DFT results

Mg3PSb (P3m1), at 2 GPa; PBEsol; lowest ω_opt(Γ) (< 0 if imaginary): 116.4 cm⁻¹
Sr2ZrNbO6 (P4/mmm); SevenNet-l3i5 (machine-learned potential); lowest ω_opt(Γ) (< 0 if imaginary): -128.0 cm⁻¹
ThPd2H2 (P6/mmm, No. 191), using the ThNi2H2 cell parameters; PBEsol; lowest ω_opt(Γ) (< 0 if imaginary): -44.41 cm⁻¹
tetragonal rutile tin dioxide, biaxially strained by +1.6% in the (001) plane; rigid-ion Morse (force field); lowest ω_opt(Γ) (< 0 if imaginary): 168.3 cm⁻¹
LiScSTe (Pmm2, No. 25), biaxially strained by -1% in the (001) plane; PBEsol; lowest ω_opt(Γ) (< 0 if imaginary): 81.30 cm⁻¹
NbN (P63/mmc), on the lattice of HfN; PET-MAD-S 1.6 (machine-learned potential); lowest ω_opt(Γ) (< 0 if imaginary): 138.7 cm⁻¹
InTaC2 (P63mc, No. 186); PBEsol; lowest ω_opt(Γ) (< 0 if imaginary): 53.01 cm⁻¹
2H-CuAlO2 (P63/mmc), -1.5% uniaxial strain along [0001]; PBEsol; lowest ω_opt(Γ) (< 0 if imaginary): 66.09 cm⁻¹